| formula | symmetry | system | theory | remark | average DOS within approximately ±0.2 eV of the Fermi level [states/eV per atom] | spin polarization near the Fermi level [%] | highest spin magnetic moment among all atomic sites [μB] |
|---|---|---|---|---|---|---|---|
| Fe1 Mn1 Ni2 | R3m, rhombohedral | (11-20) surface, 7.3 Å film | optPBE-vdW | doubtful | 1.286 | -25.72 | 3.180 |